DFT results

According to DFT-HSE06, ThTeF₂ (P2₁/m, No. 11) has a computed band-gap energy of 2.40 eV.
At the DFT-PBE level, the (10-10) face of β-USi₂ shows a surface energy σ of 1.28 J/m².